Computed values

Compound & System & Theory & Remark & Soft-mode frequency along the a axis [cm^-1] & Soft TO mode frequency for E ∥ b [cm^-1] & c-axis soft-mode frequency [cm^-1] & Proportion of the ionic dielectric response along a arising from the soft phonon & Relative contribution of the soft mode to the lattice dielectric constant along b & Ratio of the soft-mode dielectric strength to the ionic permittivity along c \\
\hline
TiO$_2$ rutile with mixed substitutional and interstitial Be doping (1 Ti-site Be and 1 Be_i per 16 f.u.) & lowest arrangement found, stress-free, space group C2/m, the ideal rutile cell's axes a ≤ b & r2SCAN+rVV10 & this method missed its lab check; the rutile cell is partly reconstructed; the rutile cell can't hold a distortion that may lower it; undoped rutile TiO2 comes out much too soft & 174 & 134 & 92 & 0.51 & 0.71 & 0.34 \\
perovskite polymorph of LaAlO$_3$ & (110) film at +2% biaxial strain, space group C2/c, pseudocubic axes a ≤ b & r2SCAN+rVV10 & this method missed its lab check; r2SCAN+rVV10 missed a lab check of how strain shifts anatase's soft mode & 161 & 159 & 159 & 0.43 & 0.11 & 0.66 \\
anatase phase of TiO$_2$ & (100) film at -2% biaxial strain, space group Imma, the ideal anatase cell's axes & PBEsol & the same calculation in r2SCAN+rVV10 missed its lab check; r2SCAN+rVV10 missed a lab check of how strain shifts anatase's soft mode & 178 & 269 & 350 & 0.89 & 0.66 & 0.99 \\
rutile TiO$_2$ with 2 Al_Ti and 1 V_O per 8-f.u. cell & lowest arrangement found, (101) film strained 50% of the way to the lattice of IrO2, space group P1, the ideal rutile cell's axes & LDA & the same calculation in r2SCAN+rVV10 missed its lab check; r2SCAN+rVV10 missed a lab check of how strain shifts anatase's soft mode; undoped rutile TiO2 comes out much too soft & 271 & 271 & 125 & 0.11 & 0.12 & 0.13 \\
perovskite SrTiO3 with 1 La for Sr and 1 Al for Ti in 4 formula units & lowest arrangement found, (001) film at +3% biaxial strain, space group P1, pseudocubic axes a ≤ b & PBEsol & the same calculation in r2SCAN+rVV10 missed its lab check; for one orientation of the dopants; the cell is polar, so this may be a frozen ferroelectric's response; r2SCAN+rVV10 missed a lab check of how strain shifts anatase's soft mode; omits the quantum motion that keeps real SrTiO3 non-polar & 117 & 44 & 130 & 0.10 & 0.39 & 0.17 \\
Y-doped rutile TiO$_2$ with 2 Y replacing Ti and 2 interstitial H per 8 formula units & lowest arrangement found, stress-free, space group Ima2, the ideal rutile cell's axes a ≤ b & PBEsol & the same calculation in r2SCAN+rVV10 missed its lab check; undoped rutile TiO2 comes out much too soft & 218 & 218 & 130 & 0.54 & 0.54 & 0.33 \\
rutile phase of TiO$_2$ & (101) film clamped to the lattice of IrO2, space group P21/c, the ideal rutile cell's axes & r2SCAN+rVV10 & this method missed its lab check; r2SCAN+rVV10 missed a lab check of how strain shifts anatase's soft mode; undoped rutile TiO2 comes out much too soft & 113 & 140 & 113 & 0.82 & 0.96 & 0.26 \\
rutile TiO2 with 2 Sc for Ti and 2 interstitial H in 8 formula units & lowest arrangement found, stress-free, space group P1, the ideal rutile cell's axes a ≤ b & PBEsol & the same calculation in r2SCAN+rVV10 missed its lab check; undoped rutile TiO2 comes out much too soft & 114 & 200 & 267 & 0.15 & 0.19 & 0.37 \\
rutile-structured TiO$_2$ with Ti-site co-substitution of 1 Sc and 1 Ta per 16-f.u. supercell & lowest arrangement found, stress-free, space group Fmm2, the ideal rutile cell's axes a ≤ b & PBEsol & the same calculation in r2SCAN+rVV10 missed its lab check; functionals disagree on how polar it is; the cell is polar, so this may be a frozen ferroelectric's response; undoped rutile TiO2 comes out much too soft & 29 & 29 & 84 & 0.62 & 0.62 & 0.24 \\
rutile-phase TiO$_2$ with 1 substitutional Si on the Ti sublattice per 8-formula-unit supercell & (110) film clamped to the lattice of SnO2, space group P1, the ideal rutile cell's axes a ≤ b & r2SCAN+rVV10 & this method missed its lab check; for one orientation of the dopants; the cell is polar, so this may be a frozen ferroelectric's response; r2SCAN+rVV10 missed a lab check of how strain shifts anatase's soft mode; undoped rutile TiO2 comes out much too soft & 76 & 108 & 76 & 0.19 & 0.11 & 0.24 \\
rutile TiO2 with 2 Al for Ti and 1 O vacancy in 16 formula units & lowest arrangement found, (001) film at +2% biaxial strain, space group Cm, the ideal rutile cell's axes a ≤ b & r2SCAN+rVV10 & this method missed its lab check; the rutile cell can't hold a distortion that may lower it; the cell is polar, so this may be a frozen ferroelectric's response; r2SCAN+rVV10 missed a lab check of how strain shifts anatase's soft mode; undoped rutile TiO2 comes out much too soft & 50 & 50 & 50 & 0.22 & 0.22 & 0.83 \\
anatase cell of 8 TiO$_2$ units with 3 of its titanium atoms replaced by cerium & one quasi-random cell, stress-free, space group P1, the ideal anatase cell's axes a ≤ b & PBEsol & the same calculation in r2SCAN+rVV10 missed its lab check; the anatase cell is probably only metastable; the anatase cell is partly reconstructed; functionals give different forms of the anatase cell; functionals disagree on how polar it is & 410 & 418 & 143 & 0.14 & 0.17 & 0.11 \\
perovskite SrHfO3 with 2 Ba for Sr in 8 formula units & one quasi-random cell, stress-free, space group P21/m, pseudocubic axes a ≤ b ≤ c & PBEsol & the same calculation in r2SCAN+rVV10 missed its lab check & 122 & 117 & 199 & 0.21 & 0.18 & 0.31 \\
(Sc, W) co-doped anatase TiO$_2$ (2 Sc_Ti + 1 W_Ti in 16 f.u.) & lowest arrangement found, stress-free, space group C2, the ideal anatase cell's axes a ≤ b & PBEsol & the same calculation in r2SCAN+rVV10 missed its lab check; functionals give different space groups & 38 & 38 & 328 & 0.28 & 0.28 & 0.51 \\
rutile TiO$_2$ with 2 Al_Ti and 1 V_O per 16-f.u. cell & lowest arrangement found, (101) film strained 50% of the way to the lattice of SnO2, space group P1, the ideal rutile cell's axes & r2SCAN+rVV10 & this method missed its lab check; the rutile cell can't hold a distortion that may lower it; for one orientation of the dopants; the cell is polar, so this may be a frozen ferroelectric's response; r2SCAN+rVV10 missed a lab check of how strain shifts anatase's soft mode; undoped rutile TiO2 comes out much too soft & 86 & 86 & 86 & 0.16 & 0.13 & 0.30 \\
perovskite polymorph of BaTiO$_3$ & (001) film at +3% biaxial strain, space group Amm2, pseudocubic axes a ≤ b & LDA & the same calculation in r2SCAN+rVV10 missed its lab check; the cell is polar, so this may be a frozen ferroelectric's response; r2SCAN+rVV10 missed a lab check of how strain shifts anatase's soft mode & 152 & 152 & 166 & 0.26 & 0.25 & 0.13 \\